{"formula": "Al4PAs2Sb", "sg": "I-42m", "xc": "HSE", "calculated lowest direct bandgap [eV]": 1.820, "harmonic average of the effective mass of holes over crystal directions [mₑ]": 0.327}
{"formula": "IrNiScTi", "sg": "F4̄3m, cubic", "case": "(110) surface, 6.6 Å film", "xc": "rMS-RPBEl", "density of states within about 0.2 eV of the Fermi energy [states/eV per atom]": 0.827}
{"formula": "Ga2TeSe", "sg": "Pnma", "xc": "PET-OMat-S+D3(BJ) (machine-learned potential)", "lowest optical phonon frequency at Γ (imaginary shown as negative) [cm-1]": 16.82}
{"formula": "AgCuSnTe3", "sg": "P21/m", "case": "neutral Cu-on-Te antisite (next to 3 Ag, 2 Sn and 1 Te), 24-atom cell, from the pure elements", "xc": "GGA-PBEsol", "ΔE_f [eV]": 1.37}
{"formula": "L12 Cu₃Zn", "case": "(111) surface, 4.2 Å film", "xc": "HSE", "remark": "doubtful: it includes the strain energy of another functional's geometry", "surface energy γ [J/m²]": 1.13}
{"formula": "Ca2YCu4Ge4", "sg": "C2/m", "case": "Hf substituting for Ca, 1 in 6", "xc": "r²SCAN", "lattice constant a [Å]": 7.864, "b-axis lattice constant [Å]": 13.80, "c-axis lattice parameter [Å]": 4.178, "average nearest-neighbor distance at the 12-coordinate dopant site [Å]": 2.935, "ΔV_atom/V_atom [%]": -1.835}
{"formula": "Bi₃S₆Sc", "sg": "P2₁/m, monoclinic", "xc": "HSEsol+SOC", "calculated energy gap [eV]": 1.00}
{"formula": "Zn2SnAs3", "sg": "Cc", "case": "neutral Zn vacancy (site 1 of 2), 36-atom cell, from the pure elements", "xc": "GGA-PBEsol", "ΔE_f [eV]": 0.78}
{"formula": "GaTi₃", "sg": "Pmmn, orthorhombic", "case": "(001) surface, 10.2 Å film", "xc": "GGA-PBEsol", "work function φ [eV]": 3.98}
{"formula": "HfRu₃Sc₂", "sg": "P4/mmm, tetragonal", "case": "(101) surface, 12.1 Å film", "xc": "GGA-PBEsol", "work function φ [eV]": 3.62}
{"formula": "BiInNi2O6", "sg": "R3", "xc": "HSE", "remark": "doubtful: the cells may be in different spin or electronic states, so their differences needn't come from the stated change", "density of states within about 0.4 eV of the Fermi energy [states/eV per atom]": 0.270}
{"formula": "Sn2GeSi2", "sg": "C2/m", "case": "(100) surface, 10.4 Å film, hydrogen-capped", "xc": "r²SCAN", "surface energy referenced to the bulk and molecular H₂ [J/m²]": 0.331}